Computed values

formula & space group & case & method & valence band maximum below the vacuum level [eV] \\
\hline
GaO (110) & Imm2, orthorhombic & O termination above Ga, from the bulk band edges & r2SCAN & 5.75 \\
TlAgTe (100) & Pnma, orthorhombic & Te termination above Ag, from the bulk band edges & HSE06 & 5.24 \\
half-Heusler TiCoAs & F-43m & (110) surface, ending in TiCoAs over TiCoAs, from the bulk band edges & r2SCAN & 4.48 \\
BaMg2Bi2 & P-3m1 & (10-10) surface, ending in half a plane of Ba over MgBi, from the bulk band edges & HSE06 & 3.03 \\